Simulation summary

## the aqueous cleavage of the Si-O bond of Si(C(CH3)3)(CH3)2-OSiH3 (a cluster model of a silylated oxide or low-k film) by acid hydrolysis with H3O⁺, 3 further explicit waters, etchant at 1 mol/L, direct path with no adduct
PBE0-D3(BJ)/SMD//B3LYP-D4 results
remark: this method missed its lab check; probably too high, as the hydronium must stay beside the bond
Gibbs free energy of the reactant complex relative to the separated reactants at 25 °C: 30.5 kJ mol⁻¹
TS ΔG relative to infinitely separated reactants, Si-O bond formation, Si-O bond cleavage and H transfer, 25 °C: 116.7 kJ mol⁻¹
Gibbs free energy of the product complex relative to the separated reactants at 25 °C: 43.8 kJ mol⁻¹

## perovskite SrTiO3:Ca,Hf (4 Ca_Sr + 4 Hf_Ti per 8 f.u.), single SQS, zero stress, space group P1, pseudocubic axes with a ≤ b ≤ c
PBEsol on r2SCAN+rVV10 geometries results
remark: not checked against measurements
mean Born dynamical charge of strontium in the a direction: 2.48 e
average Z*_bb(Sr): 2.49 e
mean strontium Born dynamical charge along c: 2.58 e
mean Born dynamical charge of calcium in the a direction: 2.50 e
average Z*_bb(Ca): 2.53 e
mean calcium Born dynamical charge along c: 2.43 e

## amorphous oxide of In and Zn in the atomic ratio 1:5, O atom (neighbours Zn at 1.92 Å (which has 4 O), Zn at 1.95 Å (3 O), Zn at 2.04 Å (4 O), Zn at 2.08 Å (4 O); 3.32 Å from the defect) at an O vacancy (charge 0; the missing O was bonded to 1 In and 3 Zn; nearest metals Zn at 1.7 Å, In at 1.8 Å, Zn at 2.1 Å, Zn at 2.2 Å and Zn at 3.2 Å), 1 eV smearing, energy calibration from the experimental ZnO peak position
LAK with a full core hole on r2SCAN geometries results
remark: such values missed their lab check; a learned potential made the glass; includes a lasting rearrangement of the glass
photon energy at which the O K-edge absorption cross section first reaches 0.25 Mb: 531.58 eV
centre of gravity of the oxygen K-edge X-ray absorption spectrum over 528–548 eV: 538.47 eV
position of the 1st of 3 absorption peaks at the O K edge: 532.7 eV
photon energy of O K-edge absorption peak 2 of 3: 536.0 eV
photon energy at the 3rd of 3 O K-edge absorption maxima: 542.9 eV

## ZB gallium(III) arsenide, Ta at an interstitial site, μ_tot(q = +1) = 2 μB, μ_tot(q = 0) = 1 μB
DD-r2SCAN results
remark: such values missed their lab check
full width at half maximum of the emission band at 0 K for hole capture at charge 0: 0.12 eV

## monoclinic HfO2 in P21/c, Ba on Hf's site next to a vacancy of O, on the O site with 3 Hf neighbours at a mean 2.08 Å, net spin 0 μB at charge +2 and 1 μB at charge +1
r2SCAN results
remark: one charge is never the lowest (negative U); this method missed its lab check
E(+2/+1) - E_VBM: 0.21 eV
E_CBM - E(+2/+1): 4.38 eV

## atomic Cl adsorbed on Ni/Si-terminated NiSi(111) precovered with 8.6 CO per nm², 1.16 nm² cell
rev-vdW-DF2 results
remark: the surface itself rearranges; the layer rearranges into a higher form than its reference, and a lower one may exist
minimum adsorbate–surface Cl–Si distance: 2.10 Å

## polar orthorhombic (Pca21) Hf0.5Zr0.5O2 with Ge on 3.12% of the cation sites and Ce on 3.12% of the cation sites, stress-free, one quasi-random Hf15Zr15GeCeO64 cell, uniform polarization reversal with the polar and spacer layers swapping roles
r2SCAN results
remark: not checked against measurements; another path to the same state is lower
ΔE_sw (switching barrier): 51.6 meV per formula unit

## SiH2I2* → SiH2I* + I* over Si-terminated CoSi2(111) in the presence of 6.3 CH2CHCH2 per nm², slab cell with a surface area of 1.12 nm²
RPBE//rev-vdW-DF2 results
remark: the surface itself rearranges; the search may have missed a lower arrangement of the layer; a lower path may have been missed; no saddle, and the path may rise further; the reactant is unbound in this method, so this means little; the top lies below the separated reactants or products
E_a along the proposed path (from the adsorbed reactant): 2.26 eV

## acid dissociation [Ru(C6H4O2)2(H2O)2]⁻ ⇌ [Ru(C6H4O2)2(OH)(H2O)]²⁻ + H⁺ in aqueous solution, ligand, in any protonation state: catecholate
PBE0-D3(BJ)/SMD//B3LYP-D4 with no outer waters and a literature proton hydration energy results
remark: the same calculation in ωB97M-V/SMD missed its lab check; the method's mean absolute error on like measurements is 4.1 log units
acidity constant pK_a at 25 °C: 12.3

## TS1 (aqueous Si–O cleavage by OH⁻, Si(OH)2F-OSiH3 cluster model of SiO2), 4 further explicit waters, etchant at 1 mol/L, associative path; at this point: Si-O forms and 2 H transfers
ωB97M-V/SMD//B3LYP-D4 results
Si-O WBO (bond to leaving group): 0.68
charge of the central Si in Knizia's intrinsic atomic orbital scheme: 1.92 e
IAO charge on the leaving O: -1.03 e
Wiberg index for the partially formed Si-O bond: 0.28

## Cl substituting for Al at the metastable form of the coincidence interface of NiAl(110) with N-terminated wurtzite AlN(000-1), substituting for Al 1.6 Å from the interface plane, one solute atom per 0.93 nm², matched at 8:11 surface cells, rotated by 12.4°, AlN strained by 3.7% and -2.7%
r2SCAN results
remark: not checked against measurements; an idealized interface, with no sites tried inside the AlN; the clean interface may be only metastable; the solute relaxes over 1 Å off that site
segregation energy from substitutional solution in the NiAl bulk (negative when the solute is bound): -2.84 eV

## lone Ag adatom on biaxially stretched single-layer MoS2 (1.5% tensile strain)
transition-state theory on rev-vdW-DF2 with r2SCAN+rVV10's prefactor results
remark: the same calculation in r2SCAN+rVV10 missed its lab check on barriers; only a scale, as the barrier is under 3 kT
k_hop per path along the easiest direction (T = 25 °C): 9e+10 s⁻¹
k_hop per path along the easiest direction (T = 100 °C): 1.4e+11 s⁻¹
k_hop per path along the easiest direction (T = 250 °C): 2.4e+11 s⁻¹
k_hop per path along the easiest direction (T = 400 °C): 3.2e+11 s⁻¹

## SiO2(101) (α-cristobalite, single SiOH: 4.9 nm⁻²), Br atom (in BBr2; bonded to B; one of 2 alike) of the adsorbed product of the step O-H* + BBr3 → O-BBr2* + HBr, adsorbed at a surface density of 0.61 × 10¹⁴ per cm²
HSE06 ΔSCF on r2SCAN+rVV10 geometries results
remark: its lab check passed, but had no case like this; the product may have lower forms
Br 3d5/2 binding energy (referenced to the vacuum level of the adsorbate-free surface, calibrated to one measured line): 75.87 eV

## gaseous CrBr, name: chromium monobromide
binary-encounter-Bethe (BEB) theory on G0W0 levels//ωB97X-D3(BJ) results
remark: not checked against measurements
maximum total ionisation cross section by electron impact: 9.39 Å²
electron energy E_max at peak ionization cross section: 67 eV

## W on Ga's site with added H near the interface of amorphous Al2O3 on β-Ga2O3(-201), β-Ga2O3, 0.3 Å from interface 1
r2SCAN results
remark: one site in one model; a metastable level in HSE06; includes a wider rearrangement of the stack; its depth differs with its charge; not checked against measurements
charge transition level (CTL) -1/-2 with the β-Ga2O3 VBM set to zero: 2.92 eV

## Zn2SnO4 (P4122) with Al on 12.5% of the Zn sites (3.1×10²¹ cm⁻³), periodic array of neutral dopants, site beside 6 O, at the undoped r2SCAN lattice, no spin-orbit coupling
HSE06 on r2SCAN geometries results
remark: this method missed its lab check
Burstein–Moss shift ΔE_BM (undoped host, rigid bands, same electron concentration): 1.940 eV
m*_opt (undoped host, rigid bands, same electron concentration): 0.567 m0
unscreened plasma energy of the undoped host in the rigid-band approximation at the same electron concentration: 2.74 eV